First-principles data

With r²SCAN, we obtain for PdCuGa (I4mm, no. 107) a lattice constant a of 3.085 Å, a lattice constant c of 8.552 Å, a density of 9.782 g/cm³, a mean distance to the nearest neighbour of 2.565 Å and a shortest distance between two atoms of 2.545 Å.